First-principles data

[PET-OMAD-S+D3(BJ) (machine-learned potential)] In3PAs2 (space group Imm2, no. 44), +1.6% isotropic strain within the (001) plane: strain energy Es = 3.050 meV per atom, average in-plane normal stress (+ tensile, − compressive) = 1.135 GPa